First-principles data

[PBEsol on r2SCAN+rVV10 geometries] perovskite CaTiO3:La,Sc (2 La_Ca + 2 Sc_Ti per 8 f.u.), one quasi-random cell, stress-free, space group P1, pseudocubic axes a ≤ b ≤ c (remark: not checked against measurements): avg. O Born effective charge (BEC, aa component) = -2.94 e, ⟨Z*_bb⟩ of O = -2.93 e, avg. O Born effective charge (BEC, cc component) = -2.88 e
[r2SCAN-D4/SMD//B3LYP-D4] transformation of H2O plus AlCl2(AsH2)(H2O) into AsH3 plus AlCl2(OH)(H2O) under aqueous conditions, undissociated molecules at 1 mol/L in pure water, no explicit solvent (remark: checked against only a few measurements): reaction free energy at 25 °C = -82.5 kJ mol⁻¹
[r2SCAN+rVV10] polar orthorhombic (Pca21) ZrO2 with Ti on 6.25% of the cation sites, (001) film at 0% biaxial strain, one quasi-random Zr30Ti2O64 cell: mass per unit volume = 5.952 g/cm^3, effective polar vibrational mode frequency = 293 1/cm
[rev-vdW-DF2] 1,2,4-triazole adsorbed on bare Co(0001), coverage 1.19 per nm², intact (remark: the same calculation in r2SCAN+rVV10 missed its lab check): adsorption energy (negative if bound) = -1.07 eV
[DFT-LDA] Zn-Ti co-doped h-BN-like GaN (4.17% Zn, 4.17% Ti of cation sites), constrained to be planar, stress-free, one quasi-random Ga44Zn2Ti2N48 cell (remark: the same calculation in HSE06 missed its lab check): calculated E_gap (counting any defect levels) = 1.74 eV
[DFT (r2SCAN)] O-deficient orthorhombic Pca2_1 Hf0.75Zr0.25O2 with uncompensated vacancies on 1.56% of the O sites, stress-free, one quasi-random Hf24Zr8O63 cell, uniform polarization reversal with oxygen crossing the cation planes, through Pbcm (remark: not checked against measurements): ferroelectric switching barrier = 164.8 meV per formula unit, ΔE between final and initial polarization states, E_final − E_initial, with dopants kept on their original sites = 2.0 meV per formula unit, spontaneous polarization P_s (half the switched charge along c) = 68.4 μC cm⁻²
[r2SCAN-D4//ωB97X-D3(BJ)] gaseous TiCp2, name: bis(cyclopentadienyl)titanium (remark: the singlet is spin-contaminated, so the true gap is probably about twice this): E(singlet) − E(triplet) = 0.28 eV
[hybrid DFT (HSE06)] monoclinic HfO2 (P21/c), F on O's site next to a vacancy of O, charge -2, spin 1/2, on the O site with 4 Hf at a mean 2.20 Å and the O site with 3 Hf at a mean 2.08 Å, about C1 symmetry, nucleus: Hf with 6 O at 2.06 to 2.27 Å, 3.3 Å from the atom with the most spin (remark: hardly checked against measurements for such a metal; the orbital term is left out, and may be large; the isotropic part lacks core polarization): principal component of A(¹⁷⁷Hf) with the smallest absolute value = -15.1 MHz, hafnium-177 hyperfine interaction tensor eigenvalue with the middle absolute value = -18.0 MHz, hafnium-177 hyperfine interaction tensor eigenvalue farthest from zero = -25.5 MHz